{"compound": "AgAuSn2Sb2", "space_group": "Pca2_1", "method": "PET-MAD-S 1.6 (machine-learned potential)", "remark": "doubtful: the cell and its end members may not have kept one structure", "excess enthalpy over a mechanical mixture of Pbca AuSnSb and Pbca AgSnSb [meV per atom]": 23.55}